Simulation summary

Crystal; Symmetry; Method; MLIP molecular adsorption energy of H2S (MLIP-relaxed structures) [eV]
MnNi4Zn3 (01-18); R-3m; PET-MAD; -1.11